Computed values

r2SCAN+D3(BJ) predicts that monoclinic AlSbSe3 in C2/m has an E_f of -0.5 eV/atom.

r2SCAN gives tetragonal MgAgP in P4/nmm an E_f of -0.3 eV/atom.

TPSS gives orthorhombic Rh2InSn3 in Fmm2 (remark: doubtful: it includes the strain energy of another functional's geometry) an E_f of -0.5 eV/atom.

HSE06 gives cubic NiCu4Sn in F-43m an E_f of 0.1 eV/atom.

WC gives tetragonal In2AsBi in I-42d an E_f of -0.1 eV/atom.

r2SCAN predicts that hexagonal MgCo5 in P-62m (remark: doubtful: it relaxed to a cell whose proportions differ from the given one's by over 8%) has an E_f of 0.1 eV/atom.

LDA predicts that orthorhombic CsNaMg2AsP in Imm2 has an E_f of -0.7 eV/atom.

r2SCAN+D3(BJ) predicts that rhombohedral Sc6WO12 in R-3 has an E_f of -3.6 eV/atom. In the lab, it shows a formation enthalpy of -6577.2 kJ/mol.

LDA gives tetragonal gallium orthoarsenate in I-4 an E_f of -1.7 eV/atom. Experiment gives GaAsO4 (P3121) a formation enthalpy of -240.6 kcal/mol, or -1.739 eV/atom (298 K).

TM gives rhombohedral CsYSTe in R3m an E_f of -1.7 eV/atom.

r2SCAN+rVV10 predicts that tetragonal CaZrCu2 in P4/mmm (remark: doubtful: it includes the strain energy of another functional's geometry) has an E_f of -0.1 eV/atom.

LAK gives Hf2Sn2PtS10 in P-3m1 (remark: doubtful: it includes the strain energy of another functional's geometry) an E_f of -1.0 eV/atom.

r2SCAN+SOC gives monoclinic TaNbAsSb in Pc an E_f of -0.3 eV/atom.

r2SCAN+SOC predicts that tetragonal TiZr4 in I4/m has an E_f of 0.1 eV/atom.

BEEF-vdW gives Ra2YPO6 in Fm-3m an E_f of -2.7 eV/atom.

r2SCAN predicts that rhombohedral La2Ir3Ga in R-3m has an E_f of -0.8 eV/atom.